Calculated properties

1. TaNi2(112) on CaTe(100): r2SCAN+rVV10 (remark: this method failed a lab check: work of separation) work of separation 1.98 J/m²
2. ThP(100) on Na2PtO2(010): r2SCAN+rVV10 d_min (film–substrate) 2.61 Å, interface dipole Δ 0.663 eV